At the r2SCAN on HSE06 geometries level, the Ca(Ga)-Si(Ga) associate in β-Ga₂O₃ (charge +1, spin 1/2, on the Ga site with 4 O at a mean 1.84 Å and the Ga site with 6 O at a mean 2.00 Å, about C1 symmetry, nucleus: O with 3 Ga at 1.86 to 1.97 Å, 2.71 Å from the atom with the most spin) (remark: in a test radical the isotropic part was over 25% off the all-electron value) shows an isotropic ¹⁷O hyperfine coupling a of -12.5 MHz and an axial ¹⁷O hyperfine coupling b (A∥ = a + 2b) of -12.0 MHz.